DFT results

Y₃Rh₂IrSn₃ in P6̄2m; r²SCAN; EFG V_zz (Ir) 6.91 ×10²¹ V/m²; asymmetry parameter η of the Ir EFG tensor 0.00
SrAs₂O₆ in P3̄1m, As monovacancy (V_As); r2SCAN with HSE06 band edges; unpaired electron number in the q = +1 state 2
In₄As₃P in P4̄3m, As antisite on the In site (As_In); HSE (remark: further charges may be stable); E_ZPL (hole capture, initial charge +1) 0.42 eV; Franck–Condon shift for hole capture at charge +1 0.21 eV; mean energy of the phonons coupled to hole capture by a centre of charge +1 25 meV; lower bound to the Huang-Rhys S factor for hole capture at a centre in charge state +1 8.5; classical hole capture barrier (q = +1) 0.05 eV
Mn₂Pd₅Pt in Pbam; r2SCAN + SOC; Mn orbital magnetic moment (spin quantization axis along b) 0.013 μB; Pt orbital magnetic moment (spin quantization axis along b) 0.051 μB; orbital contribution to the Mn magnetic moment with spins oriented along the a axis 0.013 μB; orbital contribution to the Pt magnetic moment with spins oriented along the a axis 0.055 μB
interface between Bi(0001) and YF₃(010); r2SCAN+rVV10; interfacial spacing d 2.86 angstrom
beta-AgAlO₂, Ti dopant on an Al site (Ti_Al), chemical potentials set by the host's decomposition products; r2SCAN with HSE06 band edges (remark: further charges may be stable); formation energy (E_F = E_g/2) 0.24 eV
rhombohedral As(0001)/rhombohedral GaF₃(0001) interface; r2SCAN+rVV10 (remark: this method failed a lab check: work of separation); ideal work of separation 0.21 J/m2
Sr₈N₄F₃ in C2/m; HSE; computed direct band gap 1.13 eV
ScCuAu₂ in Pmmn; r²SCAN; EFG V_zz (Au) 4.38 ×10²¹ V/m²; asymmetry parameter η of the Au EFG tensor 0.08; magnitude of e²qQ/h at the Au site 57.9 MHz; highest ν_NQR(Au) 29.0 MHz
Mo₂TeSe₂S in P3m1, conduction electrons; HSE06 + SOC; Seebeck coefficient at 900 K and a carrier concentration of 1e+21 cm⁻³ -17 uV/K
MgCdSn₂As₄ in I4̄; r2SCAN+rVV10 and r2SCAN; polaron-renormalized hole effective mass 0.34 m0
BaIrGe in P4/nmm; r2SCAN+rVV10; computed band-gap energy 0.00 eV
La2Fe2Ga in Immm; r2SCAN + SOC; magnetocrystalline anisotropy K 0.21 MJ/m³; anisotropy energy E_ani 0.074 meV per magnetic atom
Pd₃Pt₂Au in P4/mmm, Au-197 Moessbauer spectrometry; r²SCAN; QS(Au) 0.17 mm/s; EFG V_zz (Au) 1.65 ×10²¹ V/m²; asymmetry parameter η of the Au EFG tensor 0.00
2H-BaNiO₃, Cl dopant on an O site (Cl_O), at the chemical potential limit most favorable to the defect; r2SCAN with HSE06 band edges (remark: further charges may be stable); energy of formation for net charge +1 with the electron chemical potential at the VBM 0.16 eV
LaAuSb₂ in P4/nmm; rev-vdW-DF2; second-order elastic constant C11 112 GPa; second-order elastic constant C12 49.8 GPa; second-order elastic constant C13 55.2 GPa; second-order elastic constant C33 86.0 GPa; second-order elastic constant C66 43.1 GPa
Ca₄SnAs in P4/mmm; r²SCAN; ρλ along the worst axis 86.8 ×10⁻¹⁶ Ω m²
Sc4Te5S in C2/m, electrons; r2SCAN + SOC (remark: The undoped crystal's own electrons and holes change the coefficient by 10 μV/K or more up to 10²⁰ per cm³ at 300 K, up to 10²¹ at 600 K and up to 10²¹ at 900 K, and the second set's often at heavier doping and lower temperature too. Those values, of which some even have their sign reversed, hang on the overlap, and on giving electrons and holes the same relaxation time. r2SCAN can close a real gap); peak thermoelectric power factor per relaxation time at room temperature 1.8 ×10¹⁰ W/(m K² s)
Ti₅CrMn₄ in P4/mmm; r²SCAN; saturation magnetic polarisation J_s 0.20 T; spin polarization P at the Fermi energy -68 %
Tl2HgCdF6 in C2/m; r²SCAN; EFG V_zz (Hg) 6.86 ×10²¹ V/m²; asymmetry parameter η of the Hg EFG tensor 0.79; magnitude of e²qQ/h at the Hg site 64.2 MHz; highest ν_NQR(Hg) 35.3 MHz
Fe₄Co₈Ga₃Si in R3̄m; r2SCAN + SOC; orbital moment μ_L of Si for spins parallel to the c axis -0.002 μB; orbital contribution to the Si magnetic moment with spins oriented along the a axis -0.003 μB
Pb₀.₈₇₃Sn₀.₁₂₇S in Fm3̄m, disordered solid solution; HSE; computed band-gap energy 0.62 eV
Ca₂AuZn₄Ga₃ in P4̄m2; r²SCAN; magnitude of e²qQ/h at the Au site 46.3 MHz; highest ν_NQR(Au) 23.1 MHz
Ca₃VI₈ in R3̄m; r2SCAN + SOC; V orbital moment for magnetization along [−0.21 0.21 1] 0.018 μB; orbital moment μ_L of V with magnetisation parallel to [110] 0.019 μB